| compound | symmetry | functional | L* (CIELAB colour) | redness (a*) | b* value | chroma C* |
|---|---|---|---|---|---|---|
| ordered Ba0.25Ca0.75Mg2 | R3m | r²SCAN | 89 | 0.00 | 18 | 18 |